Relaxed structures from a DFT study of these cases:
- cleavage on the (011) plane of Cu3Sn (Pmmn); D0a structure, axes b < c < a
- the (011) surface of Cu3Sn (Pmmn); D0a structure, axes b < c < a, cut between atomic planes 0.61 Å apart, with Cu outermost on both sides

They can include metastable forms, forms that only their symmetry keeps from distorting, and reference structures, such as a clean host or a free molecule. Many lattices were held, and may come from another functional. Learned potentials proposed many of the starting structures, and made any amorphous part.

A slab (30 Cu and 10 Sn atoms), relaxed in r2SCAN with the first 12 atoms held:
40
Lattice="5.471 0 0 0 6.4201 0 0 0 29.1" pbc="T T F"
Cu 1.351 4.814 12.632
Cu 4.12 4.814 12.632
Cu 1.385 2.28 13.237
Cu 4.086 2.28 13.237
Sn 0 0.184 14.236
Cu 2.735 0.337 14.373
Cu 0 3.897 14.686
Sn 2.735 4.05 14.824
Cu 1.351 1.954 15.823
Cu 4.12 1.954 15.823
Cu 1.385 5.84 16.428
Cu 4.086 5.84 16.428
Sn 0 0.709 7.287
Cu 1.261 4.908 7.293
Cu 4.21 4.908 7.293
Cu 2.735 0.214 8.098
Sn 2.735 3.069 8.253
Cu 0 3.143 8.392
Cu 1.269 1.322 9.651
Cu 4.202 1.322 9.651
Cu 1.373 5.171 9.844
Cu 4.098 5.171 9.844
Sn 0 3.162 11.09
Cu 2.735 3.222 11.051
Cu 0 0.219 11.5
Sn 2.735 0.445 11.659
Sn 0 3.789 17.401
Cu 2.735 4.015 17.56
Cu 0 1.012 18.009
Sn 2.735 1.072 17.97
Cu 1.363 5.484 19.216
Cu 4.108 5.484 19.216
Cu 1.467 2.913 19.408
Cu 4.004 2.913 19.408
Cu 2.735 1.092 20.668
Sn 0 1.165 20.806
Cu 0 4.02 20.962
Sn 2.735 3.525 21.772
Cu 1.475 5.747 21.767
Cu 3.996 5.747 21.767

A slab (30 Cu and 10 Sn atoms), relaxed in r2SCAN with the first 8 atoms held:
40
Lattice="5.471 0 0 0 6.4201 0 0 0 27.5" pbc="T T F"
Sn 0 3.044 12.632
Cu 2.735 3.197 12.769
Cu 0 0.336 13.082
Sn 2.735 0.489 13.219
Cu 1.351 4.814 14.218
Cu 4.12 4.814 14.218
Cu 1.385 2.28 14.824
Cu 4.086 2.28 14.824
Sn 0 2.575 6.19
Cu 2.735 2.596 6.621
Sn 2.735 6.254 6.636
Cu 0 6.291 6.922
Cu 1.329 4.264 7.841
Cu 4.142 4.264 7.841
Cu 1.348 1.589 8.419
Cu 4.123 1.589 8.419
Sn 0 5.947 9.535
Cu 2.735 6.063 9.474
Cu 0 3.19 9.849
Sn 2.735 3.368 9.989
Cu 1.378 1.278 11.033
Cu 4.093 1.278 11.033
Cu 1.421 5.13 11.636
Cu 4.05 5.13 11.636
Sn 0 0.207 15.851
Cu 2.735 0.376 15.979
Cu 0 3.87 16.188
Sn 2.735 4.07 16.391
Cu 1.421 1.954 17.513
Cu 4.05 1.954 17.513
Cu 1.409 5.908 18.024
Cu 4.062 5.908 18.024
Sn 0 3.761 18.875
Cu 2.735 3.865 19.06
Cu 0 1.037 19.672
Sn 2.735 1.062 19.938
Cu 1.305 5.394 20.514
Cu 4.166 5.394 20.514
Cu 1.347 2.989 20.965
Cu 4.124 2.989 20.965

A slab (30 Cu and 10 Sn atoms), relaxed in r2SCAN with the first 12 atoms held:
40
Lattice="5.471 0 0 0 6.4201 0 0 0 27.8" pbc="T T F"
Cu 1.351 1.252 12.026
Cu 4.12 1.252 12.026
Cu 1.384 5.138 12.631
Cu 4.086 5.138 12.631
Sn 0 3.042 13.63
Cu 2.735 3.195 13.767
Cu 0 0.335 14.081
Sn 2.735 0.488 14.218
Cu 1.351 4.812 15.217
Cu 4.12 4.812 15.217
Cu 1.384 2.278 15.822
Cu 4.086 2.278 15.822
Cu 1.326 4.5 6.551
Cu 4.144 4.5 6.551
Sn 0 2.308 6.971
Cu 2.735 2.681 7.538
Sn 2.735 6.396 7.627
Cu 0 6.213 7.81
Cu 1.322 4.204 8.969
Cu 4.149 4.204 8.969
Cu 1.324 1.627 9.368
Cu 4.147 1.627 9.368
Cu 2.735 6.069 10.427
Sn 0 5.96 10.49
Cu 0 3.189 10.921
Sn 2.735 3.332 11.044
Sn 0 0.198 16.803
Cu 2.735 0.341 16.926
Cu 0 3.88 17.421
Sn 2.735 3.99 17.358
Cu 1.411 1.902 18.48
Cu 4.059 1.902 18.48
Cu 1.413 5.746 18.879
Cu 4.058 5.746 18.879
Cu 2.735 3.737 20.038
Sn 0 3.554 20.221
Cu 0 0.849 20.31
Sn 2.735 1.222 20.877
Cu 1.409 5.45 21.297
Cu 4.062 5.45 21.297
